Computed values

[PBEsol] hexagonal Ta2Fe3Sn (P6_3/mmc, hexagonal), neutral antisite Ta on the Sn sublattice, 36 atoms per supercell: average DOS within approximately ±0.4 eV of the Fermi level = 1.036 states/eV per atom, spin polarization ratio near the Fermi energy = -3.32 %, net magnetic moment of the simulation cell (spin only) = 25.77 μ_B, maximum atom-resolved spin moment = 1.556 μ_B
[PBEsol] Ni3Si (P63/mmc), Al substituting for Ni, 1 in 18: average DOS within approximately ±0.4 eV of the Fermi level = 0.616 states/eV per atom
[HSE06] cubic CaLaZnIn (F-43m, cubic): average DOS within approximately ±0.4 eV of the Fermi level = 0.443 states/eV per atom
[r²SCAN+rVV10] trigonal Ti3Ta3C4Si2 (P-3m1, trigonal), neutral C vacancy defect (site 2 of 2), 48 atoms per supercell: average DOS within approximately ±0.4 eV of the Fermi level = 0.358 states/eV per atom
[WC] fluorite-type AuAl2, Ni-for-Au substitution, 1 out of 8: average DOS within approximately ±0.4 eV of the Fermi level = 0.310 states/eV per atom
[revTPSS] anti-CdI2-type Ti2O: average DOS within approximately ±0.4 eV of the Fermi level = 0.402 states/eV per atom
[LDA] rhombohedral Sn2Te3 (R-3m, rhombohedral), Br-for-Te substitution (3-fold site), 1 out of 21: average DOS within approximately ±0.4 eV of the Fermi level = 0.500 states/eV per atom
[PBEsol] tetragonal SrY3Zn4 (P4/mmm, tetragonal), neutral Y vacancy defect (site 2 of 3), 32 atoms per supercell: average DOS within approximately ±0.4 eV of the Fermi level = 0.802 states/eV per atom
[HISS] hexagonal Zr2PdAl3 (P6_3/mmc, hexagonal), Li-for-Pd substitution, 1 out of 6: average DOS within approximately ±0.4 eV of the Fermi level = 0.626 states/eV per atom
[PBEsol] tetragonal Ca2Ir4ZnGa3 (P-4m2, tetragonal), neutral Ga vacancy defect (4-fold site), 30 atoms per supercell: average DOS within approximately ±0.4 eV of the Fermi level = 0.561 states/eV per atom
[r²SCAN+SOC] hexagonal LaPt6Ge3Si (P-6m2, hexagonal): average DOS within approximately ±0.4 eV of the Fermi level = 0.376 states/eV per atom
[vdW-DF-cx] orthorhombic La5Si2Te (Fmmm, orthorhombic), neutral La vacancy defect (3-fold site), 32 atoms per supercell: average DOS within approximately ±0.4 eV of the Fermi level = 1.020 states/eV per atom